Calculated properties

Compound	Symmetry	Case	Theory	Remark	Result
Ti3Ta2Al2C3	R3m	neutral Ti vacancy (site 2 of 3), 40-atom cell	r2SCAN	-	mean outward shift of the defect site's first shell of neighbours 0.087 Å; largest shift of a host atom 0.089 Å
CaPtO3	P6322	-	r2SCAN	doubtful	electron effective mass 1.80 electron masses